According to DFT-PBEsol, BeTe2Zn (space group No. 31) (uniaxial strain ε = +2.4% along [001]) has a static dielectric constant of 10.2.